[vdW-DF-C09] Co₂Ni [Pnma]: average DOS within approximately ±0.4 eV of the Fermi level = 1.150 states/eV per atom, spin polarisation of the electronic states near the Fermi level = -61.01 %, largest local magnetic moment (spin contribution) = 1.624 μB